HgSn2Pb2S5 in Cm, No. 8 by PBEsol (remark: doubtful) => reciprocal of the direction-averaged inverse hole effective mass 0.233 mₑ